(010) monoclinic Mg3SSe2 surface (space group No. 9), 6.2 Å slab; DFT (LDA) (remark: doubtful: it includes the strain energy of another functional's geometry); surface energy γ 0.7 J/m^2
orthorhombic Ti3AgCu4 (space group No. 25), neutral copper on the silver site (CuAg), periodic cell with 32 atoms; DFT-r2SCAN; average outward displacement of the defect's nearest neighbors -0.054 Å; maximum displacement of a host atom from its unrelaxed position 0.084 Å